[r2SCAN meta-GGA] SrPdTeO6 (P312): percent change of axes for 1 percent of volume (a) = 0.18, percent change of axes for 1 percent of volume (c) = 0.64
[r2SCAN+U] MgSnVF6 (P-31c): percent change of axes for 1 percent of volume (a) = 0.16, percent change of axes for 1 percent of volume (c) = 0.69
[r2SCAN meta-GGA] Hf2Pt3 (I4/mmm): percent change of axes for 1 percent of volume (a) = 0.33, percent change of axes for 1 percent of volume (c) = 0.33
[r2SCAN meta-GGA] calcite calcium carbonate (R-3c): percent change of axes for 1 percent of volume (a) = 0.18, percent change of axes for 1 percent of volume (c) = 0.64
[r2SCAN meta-GGA] CaMg5S6 (C2/m): percent change of axes for 1 percent of volume (a) = 0.33, percent change of axes for 1 percent of volume (b) = 0.34, percent change of axes for 1 percent of volume (c) = 0.33
[r2SCAN meta-GGA] Sr7H12Br2 (P-6): percent change of axes for 1 percent of volume (a) = 0.35, percent change of axes for 1 percent of volume (c) = 0.29
[r2SCAN meta-GGA] BaZnSi (P63/mmc): percent change of axes for 1 percent of volume (a) = 0.31, percent change of axes for 1 percent of volume (c) = 0.38
[r2SCAN+rVV10] beta-tin(II) selenide: percent change of axes for 1 percent of volume (a) = 0.20, percent change of axes for 1 percent of volume (b) = 0.53, percent change of axes for 1 percent of volume (c) = 0.27
[r2SCAN meta-GGA] AgCu3F6 (C2/m): percent change of axes for 1 percent of volume (a) = 0.00, percent change of axes for 1 percent of volume (b) = 0.01, percent change of axes for 1 percent of volume (c) = 0.94
[r2SCAN meta-GGA] YAsSe (Pnma): percent change of axes for 1 percent of volume (a) = 0.38, percent change of axes for 1 percent of volume (b) = 0.28, percent change of axes for 1 percent of volume (c) = 0.34
[r2SCAN meta-GGA] BaIr2P2 (I4/mmm): percent change of axes for 1 percent of volume (a) = 0.20, percent change of axes for 1 percent of volume (c) = 0.61
[r2SCAN+rVV10] In2BiAs (I-42d): percent change of axes for 1 percent of volume (a) = 0.33, percent change of axes for 1 percent of volume (c) = 0.33
[r2SCAN meta-GGA] matlockite-type lead bromofluoride: percent change of axes for 1 percent of volume (a) = 0.01, percent change of axes for 1 percent of volume (c) = 0.97
[r2SCAN+rVV10] CaSb2F8 (C2/m): percent change of axes for 1 percent of volume (a) = 0.30, percent change of axes for 1 percent of volume (b) = 0.23, percent change of axes for 1 percent of volume (c) = 0.51
[r2SCAN meta-GGA] NZP-type SrZr4(PO4)6: percent change of axes for 1 percent of volume (a) = 0.49, percent change of axes for 1 percent of volume (c) = 0.02
[r2SCAN meta-GGA] HfNiGa (P-62m): percent change of axes for 1 percent of volume (a) = 0.33, percent change of axes for 1 percent of volume (c) = 0.35
[r2SCAN meta-GGA] Ag3Sb (Pmmn): percent change of axes for 1 percent of volume (a) = 0.24, percent change of axes for 1 percent of volume (b) = 0.32, percent change of axes for 1 percent of volume (c) = 0.44
[r2SCAN meta-GGA] Ti3GaC2 MAX phase: percent change of axes for 1 percent of volume (a) = 0.30, percent change of axes for 1 percent of volume (c) = 0.39
[r2SCAN+rVV10] ZnIn2Se2S2 (C2): percent change of axes for 1 percent of volume (a) = 0.26, percent change of axes for 1 percent of volume (b) = 0.36, percent change of axes for 1 percent of volume (c) = 0.34
[r2SCAN meta-GGA] ScPt2Si (Cmcm): percent change of axes for 1 percent of volume (a) = 0.36, percent change of axes for 1 percent of volume (b) = 0.40, percent change of axes for 1 percent of volume (c) = 0.24
[r2SCAN meta-GGA] Ti2ZnC (P6_3/mmc): percent change of axes for 1 percent of volume (a) = 0.29, percent change of axes for 1 percent of volume (c) = 0.42
[r2SCAN+rVV10] Ba4OBr6 (P6_3mc): percent change of axes for 1 percent of volume (a) = 0.26, percent change of axes for 1 percent of volume (c) = 0.49
[r2SCAN meta-GGA] TiGeSi (Cmcm): percent change of axes for 1 percent of volume (a) = 0.25, percent change of axes for 1 percent of volume (b) = 0.54, percent change of axes for 1 percent of volume (c) = 0.21
[r2SCAN+rVV10] Mn2SnSe4 (Pnma): percent change of axes for 1 percent of volume (a) = 0.38, percent change of axes for 1 percent of volume (b) = 0.40, percent change of axes for 1 percent of volume (c) = 0.22
[r2SCAN+rVV10] AgCuHgGeSe4 (I-4): percent change of axes for 1 percent of volume (a) = 0.28, percent change of axes for 1 percent of volume (c) = 0.43
[r2SCAN meta-GGA] RhSb (Pnma): percent change of axes for 1 percent of volume (a) = 0.23, percent change of axes for 1 percent of volume (b) = 0.29, percent change of axes for 1 percent of volume (c) = 0.48
[r2SCAN meta-GGA] barium zirconium borate (R-3c): percent change of axes for 1 percent of volume (a) = 0.10, percent change of axes for 1 percent of volume (c) = 0.80
[r2SCAN+rVV10] Ca5Sb3 (P6_3/mcm): percent change of axes for 1 percent of volume (a) = 0.22, percent change of axes for 1 percent of volume (c) = 0.55
[r2SCAN meta-GGA] D022 VPd3 (I4/mmm): percent change of axes for 1 percent of volume (a) = 0.33, percent change of axes for 1 percent of volume (c) = 0.34
[r2SCAN meta-GGA] Tb2Co2I (P63/mmc): percent change of axes for 1 percent of volume (a) = 0.28, percent change of axes for 1 percent of volume (c) = 0.43
[r2SCAN meta-GGA] Ba5Ru2O10 (C222_1): percent change of axes for 1 percent of volume (a) = 0.41, percent change of axes for 1 percent of volume (b) = 0.46, percent change of axes for 1 percent of volume (c) = 0.14
[r2SCAN meta-GGA] C14 FeBe2 (P63/mmc): percent change of axes for 1 percent of volume (a) = 0.34, percent change of axes for 1 percent of volume (c) = 0.32